Computed values

According to LAK with a full core hole on r2SCAN geometries, an O atom (of a hydroxyl; neighbours Zn at 2.01 Å (which has 4 O), Ga at 2.15 Å (5 O), In at 2.30 Å (5 O); H at 0.993 Å; 0.99 Å from the defect) at interstitial H (charge +1; as a hydroxyl; nearest metals Zn at 2.5 Å, Ga at 2.6 Å, Zn at 2.6 Å, In at 2.6 Å and In at 2.8 Å) in low-density a-InGaZnO<sub>4</sub> (ρ = 4.75 g/cm³) (spectrum broadened by 1 eV, photon energies calibrated using the experimental ZnO peak) (remark: not checked against measurements; a learned potential made the glass) has an oxygen K-edge photoabsorption cross section at peak 1 of 2 of 1.12 Mb and an O K-edge XANES peak height (absolute cross section, 2nd of 2 peaks) of 1.42 Mb.
According to r2SCAN with a full core hole, an O atom (neighbours Ga at 1.80 Å (which has 4 O), Zn at 1.92 Å (4 O), Ga at 1.93 Å (5 O)) in amorphous Ga-Zn oxide (Ga:Zn = 5:1) (defect-free, quenched sample 6, 1 eV broadening, energy scale calibrated to ZnO's measured peak) (remark: not checked against measurements; a learned potential made the glass) has an oxygen K-edge photoabsorption cross section at peak 1 of 3 of 0.99 Mb, an O K-edge XANES peak height (absolute cross section, 2nd of 3 peaks) of 1.00 Mb and an O K-edge XANES peak cross-section (peak 3 of 3) of 0.54 Mb.
At the LAK with a full core hole on r2SCAN geometries level, an O atom (neighbours Zn at 1.99 Å (which has 3 O), Zn at 2.01 Å (4 O), In at 2.14 Å (5 O), In at 2.19 Å (6 O); 3.48 Å from the defect) at an O vacancy (charge +2; the missing O was bonded to 2 In and 1 Zn; nearest metals In at 2.1 Å, Zn at 2.2 Å, In at 2.3 Å, Zn at 2.6 Å and Zn at 3.2 Å) in amorphous ternary oxide containing indium and zinc in a mole ratio of 1 to 2 (spectrum broadened by 1 eV, photon energies calibrated using the experimental ZnO peak) (remark: not checked against measurements; a learned potential made the glass) shows an oxygen K-edge photoabsorption cross section at peak 1 of 5 of 0.77 Mb, an O K-edge XANES peak height (absolute cross section, 2nd of 5 peaks) of 0.91 Mb, an O K-edge XANES peak cross-section (peak 3 of 5) of 0.70 Mb, a cross section at the 4th of 5 maxima in the O K-edge XANES of 0.56 Mb and a cross section at the 5th of 5 maxima in the O K-edge XANES of 0.35 Mb.
At the LAK with a full core hole on r2SCAN geometries level, an O atom (neighbours Zn at 1.95 Å (which has 4 O), Zn at 1.95 Å (4 O), Zn at 1.98 Å (4 O), Zn at 2.06 Å (5 O)) in amorphous Ga-Zn oxide (Ga:Zn = 1:5) (defect-free, quenched sample 2, 1 eV broadening, energy scale calibrated to ZnO's measured peak) (remark: not checked against measurements; a learned potential made the glass) shows an oxygen K-edge photoabsorption cross section at peak 1 of 4 of 0.94 Mb, an O K-edge XANES peak height (absolute cross section, 2nd of 4 peaks) of 1.00 Mb, an O K-edge XANES peak cross-section (peak 3 of 4) of 0.53 Mb and a cross section at the 4th of 4 maxima in the O K-edge XANES of 0.33 Mb.
At the r2SCAN with a full core hole level, an O atom (neighbours Ga at 1.81 Å (which has 4 O), Zn at 1.95 Å (4 O), In at 2.11 Å (5 O)) in amorphous phase of In-Ga-Zn-O with 1:3:2 cation stoichiometry (quenched sample no. 7, free of defects, convolved with a 1 eV broadening function, energies calibrated on the observed peak of ZnO) (remark: not checked against measurements; a learned potential made the glass) shows an oxygen K-edge photoabsorption cross section at peak 1 of 4 of 1.11 Mb, an O K-edge XANES peak height (absolute cross section, 2nd of 4 peaks) of 0.68 Mb, an O K-edge XANES peak cross-section (peak 3 of 4) of 0.63 Mb and a cross section at the 4th of 4 maxima in the O K-edge XANES of 0.37 Mb.